DFT results

Task: estimate the optB88-vdW//r²SCAN+rVV10 result for the reaction O-[C3H9Si]* + AlMe2(OiPr) → O-AlMe(OiPr)* + [C3H9Si]Me (AlMe2(OiPr) = isopropoxodimethylaluminium) at a full inhibitor layer of (dimethylamino)trimethylsilane (bound by SiMe3(NMe2) + H* → SiC3H9* + C2H7N; 2.8 per nm²) on amorphous SiO2 with 4.1 OH per nm² (1.45 nm² cell) (remark: not checked against measurements; one patch of a glass that a learned potential made; the slab has a lower form).
Answer: transition-state energy relative to the separated reactants 0.77 eV, barrier height measured from the adsorbed state 1.59 eV, energy change of reaction from isolated reactants to adsorbed products -1.19 eV and ΔE_rxn (separated reactants → separated products) -0.51 eV

Task: estimate the optB88-vdW//r²SCAN+rVV10 result for the reaction [C6H5N]H* + Ta(NMe2)5 → [C6H5N]Ta(NMe2)4* + HNMe2 (Ta(NMe2)5 = pentakis(dimethylamido)tantalum) at a full inhibitor layer of aniline (bound by aniline → C6H6N* + ½ H2; 1.9 per nm²), less one molecule per cell, on Ru(0001) (clean surface) (1.57 nm² surface unit cell) (remark: not checked against measurements).
Answer: transition-state energy relative to the separated reactants -0.08 eV, barrier height measured from the adsorbed state 1.29 eV, energy change of reaction from isolated reactants to adsorbed products -0.89 eV and ΔE_rxn (separated reactants → separated products) -0.88 eV

Task: estimate the r²SCAN+rVV10 result for the reaction Hf(MeCp)2Me(OMe) → C14H19HfO* + H* (by C-H scission; Hf(MeCp)2Me(OMe) = methoxo(methyl)bis(methylcyclopentadienyl)hafnium) at a full inhibitor layer of pyridine (bound by pyridine → C5H4N* + ½ H2; 4.7 per nm²), less one molecule per cell, on W(110) (clean surface) (1.48 nm² surface unit cell) (remark: not checked against measurements; the reference layer relaxed to a lower form).
Answer: transition-state energy relative to the separated reactants 0.49 eV, barrier height measured from the adsorbed state 1.51 eV and shift of the transition-state energy by the inhibitor, inhibited less uninhibited surface, each at its best site 3.42 eV

Q: What does r²SCAN+rVV10 give for the reaction Mo(CO)6 → MoC6O6(NH2)* (in which the surface's Si-N bond parts, with what it took from the surface in brackets) at a full inhibitor layer of benzenethiol (bound by PhSH + NH2* → C6H5S* + NH3; 3.4 per nm²), less one molecule per cell, on amorphous Si3N4 with 4.3 NH2 and 4.3 NH per 100 Å² of surface (1.16 nm² surface unit cell) (remark: not checked against measurements; its edge-sharing tetrahedra may be unusually reactive; one patch of a glass that a learned potential made; the slab has a lower form)?
A: The transition-state energy relative to the separated reactants is 1.08 eV, the barrier height measured from the adsorbed state is 1.57 eV, the shift of the transition-state energy by the inhibitor, inhibited less uninhibited surface, each at its best site is 0.09 eV and the energy change of reaction from isolated reactants to adsorbed products is -0.37 eV.